{"compound": "Ba2SrSn3O9", "space_group": "P4/mmm", "method": "SevenNet-0 (machine-learned potential)", "ΔHf [eV/atom]": -2.2}
{"compound": "Sc6Ni2Ga3Sn", "space_group": "I4mm", "method": "HSE06", "ΔHf [eV/atom]": -0.6}
{"compound": "V3Al", "space_group": "P4/mmm", "method": "r2SCAN+rVV10", "ΔHf [eV/atom]": -0.2}
{"compound": "HfWS3Se", "space_group": "R3m", "method": "r2SCAN", "remark": "doubtful: it includes the strain energy of another functional's geometry", "ΔHf [eV/atom]": -1.1}